Computed values

We ran r2SCAN meta-GGA on CdZnSeTe (space group I212121) (at 2 GPa) and found that its lowest optical phonon at the zone centre (negative if imaginary) is 42.17 cm⁻¹.

When intermetallic Ta₃Nb₂ (space group I4/mmm, #139) is calculated with DFT (PBEsol), the lowest optical phonon at the zone centre (negative if imaginary) is 63.35 cm⁻¹, the resistivity from phonons at 300 K (in the basal plane) is 15.07 μΩ cm, the resistivity from phonons at 300 K (along c) is 16.63 μΩ cm, the electron-phonon coupling constant λ is 1.051 and the electrons' mean free path at 300 K is 3.028 nm.

When the potassium silver aluminum fluoride KAgAlF₆ (space group C2, #5) is calculated with DFT (PBEsol), the lowest optical phonon at the zone centre (negative if imaginary) is 34.10 cm⁻¹.

We ran r2SCAN meta-GGA on Ca₂InO₃F (space group P4/nmm, #129) and found that its lowest optical phonon at the zone centre (negative if imaginary) is -152.1 cm⁻¹.

We ran MACE-MPA-0 (machine-learned potential) on intermetallic AuAg₄ (space group Immm, #71) and found that its lowest optical phonon at the zone centre (negative if imaginary) is 49.20 cm⁻¹.

We ran DFT (PBEsol) on BaCaZnMg (space group F-43m) and found that its lowest optical phonon at the zone centre (negative if imaginary) is 63.51 cm⁻¹ and its electrons' mean free path at 300 K is 3.929 nm.

When intermetallic RuCu₂Al₄ (space group I4/mmm, #139) is calculated with DFT (PBEsol), the lowest optical phonon at the zone centre (negative if imaginary) is 63.39 cm⁻¹, the resistivity from phonons at 300 K (in the basal plane) is 34.57 μΩ cm, the resistivity from phonons at 300 K (along c) is 30.25 μΩ cm, the electron-phonon coupling constant λ is 0.666 and the electrons' mean free path at 300 K is 4.093 nm.

We ran r2SCAN meta-GGA on Sr₂OPo (space group P4/nmm, #129) and found that its lowest optical phonon at the zone centre (negative if imaginary) is 40.43 cm⁻¹, its mean electronic relative permittivity is 5.281 and its long-wavelength refractive index (mean over directions) is 2.298.

When TiPdGe (space group F-43m) (-1.5% biaxial strain in the (110) plane) is calculated with PET-OMat-S (machine-learned potential), the lowest optical phonon at the zone centre (negative if imaginary) is 202.8 cm⁻¹.

We ran r2SCAN meta-GGA on Hf₂TiCoV₄Ge₄ (space group Amm2, #38) (at a pressure of 5 GPa) and found that its lowest optical phonon at the zone centre (negative if imaginary) is -36.67 cm⁻¹.

We ran MACE-MPA-0 (machine-learned potential) on intermetallic Rh₄Pt (space group I4/m, #87) and found that its lowest optical phonon at the zone centre (negative if imaginary) is 129.9 cm⁻¹.

We ran DFT (PBEsol) on the hafnium ruthenium vanadium nitride HfRuVN₃ (space group Imm2, #44) and found that its lowest optical phonon at the zone centre (negative if imaginary) is 53.71 cm⁻¹.

When the lithium titanium chloride Li₂TiCl₆ (space group R3̄, #148) (with the lattice vectors of Li₂HfCl₆) is calculated with rVV10, the lowest optical phonon at the zone centre (negative if imaginary) is 85.76 cm⁻¹.

When K2AlH5 (space group P4/mmm) is calculated with HSE12, the lowest optical phonon at the zone centre (negative if imaginary) is 101.4 cm⁻¹.

When the barium aluminum sulfide BaAl₂S₄ (space group Cccm, #66) is calculated with r2SCAN meta-GGA, the lowest optical phonon at the zone centre (negative if imaginary) is 39.35 cm⁻¹, the mean lattice thermal conductivity at 300 K is 4.997 W/(m K) and the mean lattice thermal conductivity at 300 K with a single isotope of each element is 5.042 W/(m K).

We ran DFT (PBEsol) on intermetallic CrIr₃ (space group Pm3̄m, #221) (+1.5% (110) biaxial strain) and found that its lowest optical phonon at the zone centre (negative if imaginary) is 113.7 cm⁻¹.

When ZrSnSSe₃ (space group Cm, #8) is calculated with r²SCAN+D3(BJ), the lowest optical phonon at the zone centre (negative if imaginary) is 22.87 cm⁻¹.

We ran r2SCAN meta-GGA on intermetallic Zr₅Ru₃ (space group P4/mmm, #123) (-2.25% strain along [110], no Poisson relaxation) and found that its lowest optical phonon at the zone centre (negative if imaginary) is 62.84 cm⁻¹.

We ran rev-vdW-DF2 on the zirconium sulfide ZrS₂ (space group R3̄m, #166) (at a pressure of 2 GPa) and found that its lowest optical phonon at the zone centre (negative if imaginary) is 155.5 cm⁻¹.

We ran PET-MAD-S 1.6+D3(BJ) (machine-learned potential) on the barium strontium sulfide Ba₂SrS₃ (space group P3̄m1, #164) and found that its lowest optical phonon at the zone centre (negative if imaginary) is 69.93 cm⁻¹, its mean lattice thermal conductivity at 300 K is 5.430 W/(m K), its lattice thermal conductivity across the c axis at 300 K is 5.485 W/(m K), its lattice thermal conductivity along the c axis at 300 K is 5.319 W/(m K) and its mean lattice thermal conductivity at 300 K with a single isotope of each element is 5.460 W/(m K).

When MgHfPtZn (space group F-43m) is calculated with HSE06 hybrid DFT, the lowest optical phonon at the zone centre (negative if imaginary) is 92.18 cm⁻¹.

When Cu₂CdSiS₂Te₂ (space group C2, #5) is calculated with DFT-LDA, the lowest optical phonon at the zone centre (negative if imaginary) is 53.21 cm⁻¹.

When the rubidium potassium sodium bromide RbK₂NaBr₄ (space group P2/m, #10) (+1.5% (001) biaxial strain) is calculated with r²SCAN+D3(BJ)-ATM, the lowest optical phonon at the zone centre (negative if imaginary) is 38.43 cm⁻¹, the mean electronic relative permittivity is 2.506 and the long-wavelength refractive index (mean over directions) is 1.583.

When the copper indium gallium sulfide Cu₂InGaS₄ (space group I4̄, #82) (under +1.8% shear between [001] and [110]) is calculated with DFT (PBEsol), the lowest optical phonon at the zone centre (negative if imaginary) is 75.98 cm⁻¹.